Computed values

Compound, System, Method, Remark, Migration barrier into a neighboring Zr vacancy [eV]
La substituted at the Zr position in non-crystalline Zr41Si11N48, site average, RPBE on r2SCAN geometries, not checked against measurements; a learned potential made the glass; sites were chosen for an easy hop of the host's atom, 1.21